{"compound": "amorphous oxide of In and Ga in the atomic ratio 2:1", "system": "O atom (bonded to 3 In and 1 Ga; 2.78 Å from the defect) at an O vacancy holding one H (charge +1; as H on metal; the missing O was bonded to 2 In and 1 Ga; nearest metals Ga at 1.9 Å, In at 2.1 Å, In at 2.4 Å, Ga at 3.0 Å and In at 3.1 Å)", "method": "HSE06 on r2SCAN geometries", "remark": "such values missed their lab check; a learned potential made the glass", "quadrupole coupling C_Q of ¹⁷O [MHz]": 2.53}
{"compound": "amorphous oxide of Ga and Zn in the atomic ratio 1:1", "system": "O atom (bonded to 1 Ga and 2 Zn; 3.26 Å from the defect) at an O vacancy holding one H (charge -1; as H on metal; the missing O was bonded to 1 Ga and 3 Zn; nearest metals Zn at 1.7 Å, Ga at 1.7 Å, Zn at 1.8 Å, Zn at 2.1 Å and Zn at 3.7 Å)", "method": "LAK on r2SCAN geometries", "remark": "such values missed their lab check; a learned potential made the glass; it may ionize in a larger cell; metals trap two of the electrons", "quadrupole coupling C_Q of ¹⁷O [MHz]": 2.17}
{"compound": "amorphous oxide of In and Zn in the atomic ratio 1:5", "system": "O atom (bonded to 4 Zn; 2.67 Å from the defect) at an O vacancy (charge 0; the missing O was bonded to 1 In and 3 Zn; nearest metals In at 2.1 Å, Zn at 2.2 Å, Zn at 2.5 Å, Zn at 2.7 Å and Zn at 3.1 Å)", "method": "HSE06 on r2SCAN geometries", "remark": "such values missed their lab check; a learned potential made the glass; it may ionize in a larger cell", "quadrupole coupling C_Q of ¹⁷O [MHz]": -2.17}
{"compound": "amorphous In-Ga oxide (In:Ga = 1:5)", "system": "O atom (bonded to 3 Ga; 2.61 Å from the defect) at interstitial H (charge -1; as H on metal; nearest metals Ga at 1.6 Å, In at 2.0 Å, In at 3.3 Å, Ga at 3.4 Å and Ga at 3.5 Å)", "method": "HSE06 on r2SCAN geometries", "remark": "such values missed their lab check; a learned potential made the glass; usually not the lowest form at this charge", "quadrupole coupling C_Q of ¹⁷O [MHz]": 5.43}
{"compound": "amorphous oxide of In and Zn in the atomic ratio 1:1", "system": "O atom (bonded to 3 In and 1 Zn; 3.93 Å from the defect) at interstitial H (charge -1; as H on metal; nearest metals In at 1.8 Å, In at 1.9 Å, Zn at 2.9 Å, Zn at 3.0 Å and Zn at 3.2 Å)", "method": "HSE06 on r2SCAN geometries", "remark": "such values missed their lab check; a learned potential made the glass; usually not the lowest form at this charge", "quadrupole coupling C_Q of ¹⁷O [MHz]": 1.52}
{"compound": "amorphous multicomponent oxide with In, Ga and Zn cations in a mole ratio of 2:3:1", "system": "O atom (bonded to 2 In and 1 Ga; 3.29 Å from the defect) at an O vacancy (charge 0; the missing O was bonded to 1 In and 2 Ga; nearest metals Ga at 1.6 Å, In at 1.7 Å, Ga at 2.8 Å, Ga at 3.2 Å and Ga at 3.6 Å)", "method": "HSE06 on r2SCAN geometries", "remark": "such values missed their lab check; a learned potential made the glass; includes a lasting rearrangement of the glass", "quadrupole coupling C_Q of ¹⁷O [MHz]": 4.93}
{"compound": "amorphous multicomponent oxide with In, Ga and Zn cations in a mole ratio of 3:2:1", "system": "O atom (bonded to 2 In and 1 Ga at 1.88 to 2.10 Å), defect-free, quenched sample 8", "method": "r2SCAN with semicore states", "remark": "such values missed their lab check; a learned potential made the glass", "quadrupole coupling C_Q of ¹⁷O [MHz]": 3.77}
{"compound": "amorphous oxide of Ga and Zn in the atomic ratio 5:1", "system": "O atom (bonded to 2 Ga and 1 Zn; 3.13 Å from the defect) at an O vacancy holding two H (charge +2; as one H on metal and a hydroxyl; the missing O was bonded to 3 Ga; nearest metals Ga at 1.6 Å, Ga at 2.6 Å, Ga at 3.0 Å, Ga at 3.3 Å and Ga at 3.3 Å)", "method": "r2SCAN", "remark": "such values missed their lab check; a learned potential made the glass", "quadrupole coupling C_Q of ¹⁷O [MHz]": 4.65, "field-gradient asymmetry η": 0.36}